Simulation summary

vdW-DF-cx run on La2PdIrMg4 (space group Amm2) (remark: doubtful: it includes the strain energy of another functional's geometry) finished: ΔE_f = -0.47 eV per atom